Calculated properties

At the r2SCAN meta-GGA level, Y$_2$MgRh$_4$Si$_3$ (No. 115) shows a ratio of absorption cross-section to particle volume for a small sphere suspended in water at wavelengths of 400 to 700 nm of 19 μm²/μm³ and a ratio of absorption cross-section to particle volume for a small sphere suspended in water at wavelengths of 700 to 1350 nm of 5.6 μm²/μm³.
At the r2SCAN meta-GGA level, SrCoIrP$_2$ (No. 119) shows a ratio of absorption cross-section to particle volume for a small sphere suspended in water at wavelengths of 400 to 700 nm of 20 μm²/μm³ and a ratio of absorption cross-section to particle volume for a small sphere suspended in water at wavelengths of 700 to 1350 nm of 8.4 μm²/μm³.
According to r2SCAN meta-GGA, PtAl (No. 12) has a ratio of absorption cross-section to particle volume for a small sphere suspended in water at wavelengths of 400 to 700 nm of 14 μm²/μm³ and a ratio of absorption cross-section to particle volume for a small sphere suspended in water at wavelengths of 700 to 1350 nm of 5.9 μm²/μm³.
According to r2SCAN meta-GGA, Hf$_2$Si (dihafnium silicide) (No. 194) has a ratio of absorption cross-section to particle volume for a small sphere suspended in water at wavelengths of 400 to 700 nm of 12 μm²/μm³ and a ratio of absorption cross-section to particle volume for a small sphere suspended in water at wavelengths of 700 to 1350 nm of 4.2 μm²/μm³.